Simulation summary

| compound | space group | functional | bulk modulus [GPa] |
|---|---|---|---|
| MnFe14Co | Cmmm | r²SCAN | 170 |